## niobium digermanide (P3$_{2}$12)
HSE results
N(E) within ~0.4 eV of E$_{F}$: 0.293 states/eV per atom

## SrPdPO5 (C2/c), Ag substituting for Pd, 1 in 4
r2SCAN+rVV10 results
remark: doubtful: a missing or small moment may come from starting with too little spin, or none
N(E) within ~0.4 eV of E$_{F}$: 0.255 states/eV per atom

## Mg5Ga4Al4 (P-1)
optB88-vdW results
N(E) within ~0.4 eV of E$_{F}$: 0.387 states/eV per atom

## Ga$_{12}$PtY$_{4}$ (Im$\bar{3}$m), $\mathrm{Ge_{Ga}}$ defect (9-fold site), 1 of 24 replaced
r²SCAN results
remark: doubtful
N(E) within ~0.4 eV of E$_{F}$: 0.273 states/eV per atom